MgTi4Ru5 (P4/mmm)
functional: DFT-r2SCAN
resistivity times mean free path along worst axis: 13.2 ×10⁻¹⁶ Ω m²

Ta2Co3Ir3 (Pmmm)
functional: DFT-r2SCAN
resistivity times mean free path along worst axis: 46.1 ×10⁻¹⁶ Ω m²